Task: estimate the r2SCAN result for an O atom (bonded to 2 In and 2 Ga; 3.91 Å from the defect) at interstitial H (charge -1; as a hydroxyl; nearest metals Ga at 2.4 Å, Ga at 2.5 Å, Ga at 2.7 Å, Ga at 2.8 Å and In at 3.2 Å) in amorphous In-Ga-O with In:Ga = 1:2 (remark: not checked against measurements; a learned potential made the glass; it may ionize in a larger cell; metals trap two of the electrons, and in HSE06 such forms are almost never as stable as charge +1; without the cell's charged background, about 0.2 eV higher per unit of positive charge; with the core hole its sign may differ).
Answer: O 1s BE shift (initial state only) vs. mean O BE of the defect-free film 0.37 eV and ΔEB(O 1s, initial state) with respect to the same site in the defect-free cell 0.01 eV

Q: What does r2SCAN give for an O atom (bonded to 2 Ga and 1 Zn; 3.09 Å from the defect) at interstitial H (charge -1; as H on metal; nearest metals Ga at 1.6 Å, Ga at 2.4 Å, Zn at 3.0 Å, Zn at 3.2 Å and Zn at 3.3 Å) in amorphous Ga-Zn oxide (Ga:Zn = 1:2) (remark: not checked against measurements; a learned potential made the glass; usually not the lowest form at this charge; includes a lasting rearrangement of the glass; without the cell's charged background, about 0.2 eV higher per unit of positive charge; with the core hole its sign may differ)?
A: The O 1s BE shift (initial state only) vs. mean O BE of the defect-free film is 0.16 eV and the ΔEB(O 1s, initial state) with respect to the same site in the defect-free cell is 0.00 eV.

Q: What does r2SCAN give for an O atom (bonded to 4 Zn; to 5 Zn without the defect; 3.00 Å from the defect) at an O vacancy holding two H (charge +2; as one H on metal and a hydroxyl; the missing O was bonded to 1 Ga and 3 Zn; nearest metals Ga at 1.7 Å, Zn at 2.1 Å, Zn at 2.1 Å, Zn at 2.3 Å and Zn at 3.4 Å) in amorphous Ga-Zn-O with Ga:Zn = 1:5 (remark: not checked against measurements; a learned potential made the glass; without the cell's charged background, about 0.2 eV higher per unit of positive charge; with the core hole its sign may differ)?
A: The O 1s BE shift (initial state only) vs. mean O BE of the defect-free film is 0.18 eV and the ΔEB(O 1s, initial state) with respect to the same site in the defect-free cell is 0.00 eV.

Task: estimate the r2SCAN result for an O atom (bonded to 1 In, 1 Ga and 2 Zn; 3.55 Å from the defect) at interstitial H (charge +1; as a hydroxyl; nearest metals Zn at 2.5 Å, Ga at 2.5 Å, Zn at 2.5 Å, In at 2.7 Å and In at 2.7 Å) in amorphous In-Ga-Zn oxide (In:Ga:Zn = 2:1:2) (remark: not checked against measurements; a learned potential made the glass; includes a lasting rearrangement of the glass; without the cell's charged background, about 0.2 eV higher per unit of positive charge; with the core hole its sign may differ).
Answer: O 1s BE shift (initial state only) vs. mean O BE of the defect-free film 0.44 eV and ΔEB(O 1s, initial state) with respect to the same site in the defect-free cell -0.04 eV